{"compound": "bare RuAl(110)", "system": "surface Ru atom (bonded to 6 Al and 4 Ru, and to 2 C of the adsorbate; 0.2 Å above the adsorbate-free surface's top heavy atom; one of 2 alike) beside intact adsorbed hexafluorobutadiene, coverage 1.00 per nm²", "method": "r2SCAN ΔSCF on r2SCAN+rVV10 geometries", "remark": "its lab check passed, but had no case like this; its calibration, in a metal, may not carry over; at best metastable, as a reacted form is lower", "Ru 3d5/2 core-level binding energy relative to E_F (calibrated against one experimental peak) [eV]": 279.12}
{"compound": "aminated m-HfO2(001) surface with bridging NH2 and bridging OH coverages of 3.8 and 3.8 nm⁻², respectively", "system": "O atom (in ClMoO2; bonded to Mo) of the adsorbed product of the step N-H* + MoO2Cl2 → N-MoO2Cl* + HCl, surface coverage 0.95 nm⁻²", "method": "r2SCAN ΔSCF on r2SCAN+rVV10 geometries", "remark": "its lab check passed, but had no case like this; the surface is metastable, as it has a lower form; the product may have lower forms", "BE(O 1s) relative to E_vac of the surface prior to adsorption (single-line experimental calibration) [eV]": 535.17, "O 1s binding energy shift relative to the substrate peak [eV]": 0.46, "O 1s BE shift from the substrate line (initial-state part only) [eV]": 0.88, "final-state (screening) contribution to the O 1s binding energy shift from the substrate line [eV]": -0.42}
{"compound": "HfF4(100) facet", "system": "ligand transfer F* + HCl → Cl* + HF, which hands Cl to a top Hf atom (originally bonded to 6 F), simulation cell with a 1.52 nm² cross-section parallel to the surface", "method": "r2SCAN+rVV10", "remark": "this method missed its lab check on barriers", "activation energy from the adsorbed state [eV]": 0.59, "transition-state energy relative to the separated reactants [eV]": -0.13, "energy barrier of the back reaction from the adsorbed products [eV]": 0.19, "overall barrier including desorption (largest rise from any state to a later one) [eV]": 0.96}
{"compound": "monoclinic ZrO2", "space_group": "P21/c", "system": "vacancy of O next to a vacancy of Zr, in its lowest form at each charge", "method": "HSE06", "remark": "the supercell may bias an open shell's anisotropy; not checked against measurements", "ΔE_f (q = -3, E_F = E_VBM) at a hydrostatic volume change ΔV/V_0 = -1.5% [meV]": 128, "ΔE_f (q = -3, E_F = E_VBM) at a hydrostatic volume change ΔV/V_0 = +1.5% [meV]": -82, "strain-induced shift in formation energy under -2% in-plane biaxial strain on (001), q = -3, E_F = E_VBM [meV]": 340, "strain-induced shift in formation energy under +2% in-plane biaxial strain on (001), q = -3, E_F = E_VBM [meV]": -339, "strain-induced shift in formation energy for charge state q = -3 with E_F at the valence band maximum, uniaxial stress along [100], ε = -1% [meV]": 142, "strain-induced shift in formation energy for charge state q = -3 with E_F at the valence band maximum, uniaxial stress along [100], ε = +1% [meV]": -145}
{"compound": "OH⁻-induced rupture of the Ge–Ge bond in the model germanium cluster GeH2(GeH3)-GeH3 in water with N(CH3)4⁺ present", "system": "direct reaction with 1 M pre-associated etchant without forming an adduct, 3 extra explicit solvent waters", "method": "r2SCAN-D4/SMD//B3LYP-D4", "remark": "this method missed its lab check; no saddle was found, so a constrained structure stands in for it", "free-energy barrier from the infinitely separated reactants to the first TS at 25 °C (Ge–O bond formation, Ge–Ge bond rupture and H transfer) [kJ/mol]": 95.7}
{"compound": "amorphous InZnO_x (In/Zn = 1/3)", "system": "O atom (bonded to 2 In and 2 Zn; 2.88 Å from the defect) at an O vacancy holding one H (charge +1; as H on metal; the missing O was bonded to 2 In and 1 Zn; nearest metals Zn at 1.8 Å, In at 2.1 Å, Zn at 2.7 Å, In at 2.7 Å and Zn at 2.9 Å)", "method": "r2SCAN", "remark": "such values missed their lab check; a learned potential made the glass; includes a lasting rearrangement of the glass", "¹⁷O quadrupole coupling constant (C_Q) [MHz]": -2.50, "electric-field-gradient (EFG) asymmetry η": 0.47}
{"compound": "amorphous In-Ga-Zn oxide (In:Ga:Zn = 1:3:2)", "system": "Ga atom (bonded to 4 O at 1.80 to 1.88 Å) (the lower in coupling of 2 such), defect-free, quenched sample 4", "method": "HSE06 on r2SCAN geometries", "remark": "such values missed their lab check; a learned potential made the glass", "quadrupole interaction constant C_Q of the ⁷¹Ga nucleus [MHz]": -11.9}
{"compound": "migration of the H atom from a deeper site toward the Si-terminated (011) surface of IrSi", "system": "axes b < a < c, the most weakly bound atom of an adsorbed layer of 10.2 H atoms/nm² (8 per cell), with the others left on the surface, from its most stable site 2.15 to 4.3 Å deep to that up to 2.15 Å deep, no tunneling", "method": "r2SCAN+rVV10 + harmonic transition-state theory on rescaled rev-vdW-DF2 geometries and vibrations", "remark": "not checked against measurements; a whole plane shifted sideways, so it may depend on the slab's size", "log10 k (k in s⁻¹) at 200 °C": 7.3, "log10 k (k in s⁻¹) at 300 °C": 8.3, "log10 k (k in s⁻¹) at 400 °C": 8.9}
{"compound": "atomic Cl adsorbed on GaAs(100)-(2×2), ending in As-S pairs", "system": "coverage of 0.78 nm⁻²", "method": "r2SCAN+rVV10", "remark": "not checked against measurements", "adsorption energy (negative if bound) [eV]": -2.23, "binding energy relative to ½ Cl2 (negative = more stable than ½ Cl2) [eV]": -0.92}
{"compound": "unsupported (112) thin film of I41/amd anatase TiO2 with a thickness of 6 metal-atom layers", "system": "per face and per 29 Å² cell: 1 O exchanged, each for 2 Cl", "method": "r2SCAN+rVV10", "remark": "not checked against measurements", "in-plane surface stress τ in the direction of the 5.34 Å cell vector (positive in tension) [N/m]": -2.15, "surface stress component perpendicular to the 5.34 Å axis (positive in tension) [N/m]": -1.94, "magnitude of the surface stress f_xy (x along the 5.34 Å cell edge) [N/m]": 0.25}
{"compound": "surface reaction CH2N_ads → HCN_ads + H_ads on single-crystal Mo(111)", "method": "r2SCAN+rVV10//rev-vdW-DF2", "remark": "the same calculation in rev-vdW-DF2 missed its lab check", "barrier height from the adsorbed reactant to the transition state [eV]": 0.47}
{"compound": "pristine tungsten (110) substrate", "system": "O atom (bonded to Mo, and to 3 W of the surface) of intact adsorbed MoO2Cl2, surface coverage 0.88 nm⁻²", "method": "r2SCAN ΔSCF on r2SCAN+rVV10 geometries", "remark": "not checked against measurements; partly dissociated, with a bond stretched by over 18%; at best metastable, as a reacted form is lower", "O 1s binding energy plus the adsorbate-free surface's work function minus the 1s binding energy of O bonded to Mo in gaseous MoO2Cl2 [eV]": -2.40, "initial-state contribution to the O 1s core-level shift relative to O bonded to Mo in gas-phase MoO2Cl2, with the work function of the adsorbate-free surface added [eV]": 0.39, "electronic relaxation part of the work-function-corrected oxygen 1s XPS shift vs. O attached to Mo in MoO2Cl2 vapour (Φ of the adsorbate-free surface added) [eV]": -2.79}
{"compound": "clean (111) surface of copper", "system": "reaction [C2H5O]* + RuCp2 → C5H5* + [C2H5O]Ru(C5H5) (RuCp2 = bis(cyclopentadienyl)ruthenium) at a full inhibitor layer of ethanol (bound by EtOH → C2H5O* + ½ H2; 4.7 per nm²), cell footprint 1.48 nm²", "method": "rev-vdW-DF2//r2SCAN+rVV10", "remark": "not checked against measurements", "energy of the separated products relative to the separated reactants [eV]": 2.18}
{"compound": "amorphous InGaO_x (In/Ga = 1/1)", "system": "In atom (with a share of the trapped electrons; neighbours O at 2.15, 2.19, 2.20, 2.20 and 2.50 Å; nearest metal In at 2.78 Å; 3.6 Å from the defect) at interstitial H (charge -1; as a hydroxyl; nearest metals Ga at 2.5 Å, In at 2.7 Å, Ga at 2.8 Å, In at 3.1 Å and Ga at 3.3 Å)", "method": "r2SCAN", "remark": "not checked against measurements; a learned potential made the glass; it may ionize in a larger cell; metals trap two of the electrons, and in HSE06 such forms are almost never as stable as charge +1; includes a lasting rearrangement of the glass; without the cell's charged background, about 0.2 eV higher per unit of positive charge; with the core hole its sign may differ", "initial-state In 1s binding energy relative to the average for indium in the defect-free film [eV]": 0.04, "defect-induced initial-state shift in the In 1s binding energy of the same atom [eV]": 0.19}
{"compound": "initially unpassivated aluminum (111) surface with iodine adsorbed to an areal density of 1.2 atoms/nm²", "system": "removal of one surface atom as Al(g), simulation cell with a 0.83 nm² cross-section parallel to the surface", "method": "RPBE//r2SCAN+rVV10", "remark": "not checked against measurements; an upper bound", "minimum removal energy over the sites sampled, any ligands coming from the surface [eV]": 3.52}
{"compound": "Os", "space_group": "P63/mmc", "system": "diffusion of interstitial O, along the [001] axis of most rapid transport, exposed to H2O and H2 at 1 bar each, treated as a dilute solid solution with no compound precipitation", "method": "PBEsol + harmonic transition-state theory on rescaled r2SCAN geometries and vibrations", "remark": "the same calculation in r2SCAN missed its lab check on diffusivities; reaching this path from the most stable site may cost more", "base-10 logarithm of the permeability in atoms per meter per second at 100 °C": -67.5, "base-10 logarithm of the permeability in atoms per meter per second at 400 °C": -28.4, "base-10 logarithm of the permeability in atoms per meter per second at 800 °C": -10.2}
{"compound": "clean C54 TiSi2(001) surface", "system": "O atom (bonded to C, and to Si and Ti of the surface) of intact adsorbed HCOOH, surface coverage 0.64 nm⁻²", "method": "RPBE ΔSCF on r2SCAN+rVV10 geometries", "remark": "not checked against measurements; the thin slab distorts; the surface is metastable, as it has a lower form", "O 1s binding energy plus the adsorbate-free surface's work function minus the 1s binding energy of O bonded to C in gaseous HCOOH [eV]": -3.06}
{"compound": "cubic La2O3", "system": "Li interstitial, at the chemical-potential limit giving the lowest formation energy, Δμ(Li) = 0 eV (elemental reference)", "method": "r2SCAN with HSE06 band edges", "remark": "a lower state may be missing; not checked against measurements", "charge-state +1 formation energy (E_F at the VB maximum) [eV]": -3.63, "energy of defect formation with the Fermi level at the gap centre [eV]": -1.17}
{"compound": "gas-phase reaction Hf(tBu)(NMe2)3 → HfH(NMe2)3 + Me2C=CH2", "method": "ωB97M(2)//PBE0-D3(BJ)", "remark": "not checked against measurements", "reaction enthalpy at 298 K [kJ/mol]": 91.0}
{"compound": "gaseous Se(OMe)2", "system": "name: dimethoxoselenium", "method": "ωB97X-D3(BJ)", "zero-point vibrational energy (ZPVE) [eV]": 2.312}
{"compound": "gaseous RuO(OH)2", "system": "name: dihydroxooxoruthenium", "method": "ωB97M-V//ωB97X-D3(BJ)", "remark": "the singlet is spin-contaminated, so the true gap may differ much; a ground state's spin is unsure", "electronic energy difference (singlet minus triplet) [eV]": -0.05}
{"compound": "the reaction CH3CO* → CH2CO* + H* on Ni(111)", "method": "harmonic transition-state theory on r2SCAN+rVV10//rev-vdW-DF2", "remark": "the same calculation in rev-vdW-DF2 missed its lab check on barriers", "lg(k_fwd/s⁻¹) at 200 °C": 5.7, "lg(k_fwd/s⁻¹) at 300 °C": 6.8, "lg(k_fwd/s⁻¹) at 400 °C": 7.7, "log10 of the reverse reaction rate per site in s⁻¹ at unit coverages and 300 °C": 7.0}
{"compound": "threefold-coordinated Ga with a dangling bond, bonded to two Sb and one O, near the interface of Al2O3 on the Ga-terminated GaSb(001) surface", "system": "0.2 Å into the GaSb from interface 1, the upper cation-terminated (001) face of GaSb against Al2O3, total charge 0, reaction: Ga• + H2 → Ga-H + H", "method": "LC-ωPBE", "remark": "one path at one site in one model; the released atom ends up bonded, not free; not checked against measurements", "E_a (forward) [eV]": 1.71}
{"compound": "gas-phase ion-pair formation e⁻ + PHEt → PH⁻ + C2H5⁺ + e⁻", "method": "r2SCAN-D4//ωB97X-D3(BJ)", "remark": "not checked against measurements", "thermochemical threshold E_th(0 K) [eV]": 9.89}